Crystal & Case & Functional & Remark & Result \\
\hline
N on O's site near the interface of amorphous Al2O3 on amorphous InGaZn4O7 & 2.2 Å into the amorphous InGaZn4O7 from interface 1 & TASK & one site in one model; a metastable level in HSE06; the glass itself may hold the carrier; includes a wider rearrangement of the stack; the same calculation in HSE06 missed its lab check & transition level above valence band of amorphous InGaZn4O7 (+3/+2) 0.87 eV; transition level above valence band of amorphous InGaZn4O7 (+2/+1) 0.22 eV \\
In_Hf near the a-HfO2/a-InGaZn4O7 interface & 2.0 Å into the amorphous HfO2 from interface 2, at a site bonded to 8 O & TASK & one site in one model; one charge is only metastable; the glass itself may hold the carrier; includes a wider rearrangement of the stack; involves a charge at which the stack's own anions bond to each other; not converged with the cell's size; the same calculation in HSE06 missed its lab check & transition level above valence band of amorphous InGaZn4O7 (+1/0) -0.39 eV \\